PbMg (P4/mmm), +1.2% biaxial strain parallel to (001) / PBE+D3(BJ) / density of states within about 0.2 eV of the Fermi energy 0.445 states/eV per atom / average v_F 12.31 10⁵ m/s / average in-plane stress (tensile positive) 0.659 GPa
Zn₉Cd (Amm2), at a pressure of 10 GPa / DFT-r2SCAN / density of states within about 0.2 eV of the Fermi energy 0.196 states/eV per atom
SnZn₂Hg (F4̄3m), lattice parameters set to HgZn₂Pb values / DFT-PBEsol / density of states within about 0.2 eV of the Fermi energy 0.415 states/eV per atom / average v_F 10.92 10⁵ m/s
SnAg (P6̄m2), lattice parameters set to AgAl values / DFT-r2SCAN / density of states within about 0.2 eV of the Fermi energy 0.317 states/eV per atom / average v_F 13.84 10⁵ m/s